Calculated properties

cubic spinel CdV₂O₄(3 1 1) slab | r2SCAN | surface energy γ: 1.32 J m-2
orthorhombic Sc₆IrAg₅(1 1 1) slab (Cmmm) | r2SCAN | vacuum work function: 3.26 eV